Computed values

Calculations on tetragonal ordered AlP0.8As0.2 (space group #119) (at p = 3 GPa) with r2SCAN meta-GGA yield a dilatation ΔV/V of -3.140 %.

With r2SCAN meta-GGA, we obtain for rhombohedral MgHfN2 (space group #166) (at p = 5 GPa) a dilatation ΔV/V of -2.340 %.

Calculations on trigonal BaLaPd2P2 (space group #164) (at p = 6 GPa) with r2SCAN meta-GGA yield a dilatation ΔV/V of -5.956 %.

Calculations on trigonal In2AlN3 (space group #156) (at p = 15 GPa) with r2SCAN meta-GGA yield a dilatation ΔV/V of -7.759 %.

With r2SCAN meta-GGA, we obtain for Al4BAs3Sb2 (space group R3m) (at 0.5 GPa) a dilatation ΔV/V of -0.722 %.

With r2SCAN meta-GGA, we obtain for Hf2InC MAX phase (at p = 4 GPa) a dilatation ΔV/V of -2.682 %.

Calculations on rhombohedral Sc4Au3In (space group #166) (at p = 1.5 GPa) with r2SCAN meta-GGA yield a dilatation ΔV/V of -1.395 %.

Calculations on tetragonal Al5P2AsN2 (space group #119) (at p = 1.5 GPa) with r2SCAN meta-GGA yield a dilatation ΔV/V of -1.239 %.

With r2SCAN meta-GGA, we obtain for rhombohedral ordered Sc0.5Al0.5N (space group #166) (at p = 7.5 GPa) a dilatation ΔV/V of -2.925 %.

Calculations on tetragonal FeIr2Rh (space group #119) (at p = 6 GPa) with r2SCAN meta-GGA yield a dilatation ΔV/V of -1.959 %.

Calculations on rhombohedral Zr2VFe3 (space group #166) (at p = 4 GPa) with r2SCAN meta-GGA (remark: doubtful) yield a dilatation ΔV/V of -3.106 %.

With r2SCAN meta-GGA, we obtain for rhombohedral In2Te (space group #166) (at p = 4 GPa) a dilatation ΔV/V of -10.70 %.

With r2SCAN meta-GGA, we obtain for rhombohedral ordered In0.4Al0.6N (space group #166) (at p = 2.5 GPa) a dilatation ΔV/V of -1.039 %.

Calculations on tetragonal MgZn2O3 (space group #119) (at p = 6 GPa) with r2SCAN meta-GGA yield a dilatation ΔV/V of -3.798 %.

With r2SCAN meta-GGA, we obtain for rhombohedral ordered Mg0.5Cd0.5O (space group #160) (at p = 4 GPa) a dilatation ΔV/V of -3.361 %.

With HSE06+D3, we obtain for CIN (space group R3m) (at 1 GPa) a dilatation ΔV/V of -12.62 %.

With r2SCAN meta-GGA, we obtain for AlBP2 (space group P3m1) (at 6 GPa) a dilatation ΔV/V of -4.884 %.

Calculations on HfO2 (space group P42/nmc) (at 7.5 GPa) with r2SCAN meta-GGA yield a dilatation ΔV/V of -3.377 %.

With r2SCAN meta-GGA, we obtain for tetragonal AgPN2 (space group #122) (at p = 8 GPa) a dilatation ΔV/V of -3.651 %.

Calculations on tetragonal YZn2Ga2 (space group #139) (at p = 3 GPa) with r2SCAN meta-GGA yield a dilatation ΔV/V of -3.214 %.

With r2SCAN meta-GGA, we obtain for rhombohedral Be2CdZn2S5 (space group #160) (at p = 16 GPa) a dilatation ΔV/V of -14.16 %.

With r²SCAN+D3(BJ), we obtain for tetradymite-type Sb2SeTe2 (space group R-3m) (at 3 GPa) a dilatation ΔV/V of -7.030 %.

With r2SCAN meta-GGA, we obtain for tetragonal Si5C (space group #119) (at p = 2.5 GPa) a dilatation ΔV/V of -2.026 %.

Calculations on tetragonal GeSi2 (space group #141) (at p = 1 GPa) with r2SCAN meta-GGA yield a dilatation ΔV/V of -1.090 %.

With r2SCAN meta-GGA, we obtain for tetragonal BaCu2O2 (space group #141) (at p = 6 GPa) a dilatation ΔV/V of -6.824 %.

With r2SCAN meta-GGA, we obtain for In2AlP2As (space group I-4m2) (at 3 GPa) a dilatation ΔV/V of -3.777 %.

Calculations on tetragonal CsNaLiTaS4 (space group #82) (at p = 1 GPa) with r2SCAN meta-GGA yield a dilatation ΔV/V of -3.737 %.

Calculations on rhombohedral SnGeSeTe (space group #160) (at p = 1.5 GPa) with r2SCAN meta-GGA yield a dilatation ΔV/V of -4.434 %.

Calculations on tetragonal AgIn2AsS2 (space group #119) (at p = 1 GPa) with HSE06 hybrid DFT yield a dilatation ΔV/V of -1.708 %.

Calculations on rhombohedral BN (at p = 1 GPa) with r²SCAN+rVV10 yield a dilatation ΔV/V of -2.292 %.

With r2SCAN meta-GGA, we obtain for tetragonal HfZrZnIn (space group #139) (at p = 5 GPa) a dilatation ΔV/V of -4.188 %.

With r2SCAN meta-GGA, we obtain for tetragonal Cu2ZnPbSe4 (space group #82) (at p = 2 GPa) a dilatation ΔV/V of -3.073 %.